I4/mmm Rb2HgO2(001) on P-42m AgIn5Se8(001) by r²SCAN+rVV10 → ideal work of separation 0.371 J/m², shortest distance across the interface 2.18 Å, dipole potential step across the interface -1.62 eV
P6/mmm YCu5(10-10) on I4/mmm Sr4P2O(001), fit 4 by r²SCAN+rVV10 with HSE06 band edges (remark: this method failed a lab check: a barrier's change between two metals on one substrate) → n-type Schottky barrier height 0.491 eV, p-type Schottky barrier height 1.41 eV
hexagonal molybdenum ditelluride (0001) on CaZn2As2 (0001) by r²SCAN+rVV10 with HSE06 band edges → valence band discontinuity ΔE_v (positive if higher in MoTe2) -0.894 eV, conduction band discontinuity ΔE_c (positive if higher in MoTe2) -0.899 eV
junction between Ga0.125Al0.875N and Ga0.75Al0.25N (substrate: AlN(0001)) by HSE06 + SOC → conduction band discontinuity ΔE_c (positive if higher in Ga0.75Al0.25N) -0.872 eV, calculated band gap E_g of Ga0.125Al0.875N 5.33 eV, calculated band gap E_g of Ga0.75Al0.25N 3.86 eV